1. shorted capacitor of monoclinic (P21/c) HfO2 (001) between RuAl(110) electrodes, 8 cation planes thick, clamped to the polar phase's lattice, twofold axis a along the polar phase's long axis, CsCl-type RuAl strained to fit the film, abrupt single-domain model, at the narrower of its two interfaces: r2SCAN+rVV10 (remark: not checked against measurements) areal density of Hf(film)–Ru(electrode) contacts 14.0 per nm², minimum Hf(film)–Ru(electrode) interatomic distance d_min 2.65 Å, average Hf–Ru contact length (Hf in the film, Ru in the electrode) 3.15 Å, areal density of Hf(film)–Al(electrode) contacts 10.2 per nm², minimum Hf(film)–Al(electrode) interatomic distance d_min 2.87 Å, average Hf–Al contact length (Hf in the film, Al in the electrode) 3.17 Å